DFT results

A substitutional Si impurity in diamond (carbon) (charge-neutral) was studied in HSE06, where its interatomic separation r(Si-C) for the 4 C atoms closest to Si equals 1.71 Å and its Si–C bond-stretching force constant (4 nearest C neighbours) equals 30.5 eV/Å².